1. trigonal Mo1 S5 Te1 W2 (space group P3m1, No. 156), As dopant on a S site (As<sub>S</sub>) (site 2 of 5), 1 in every 20 substituted: rVV10 substitution energy E<sub>sub</sub> 1.83 eV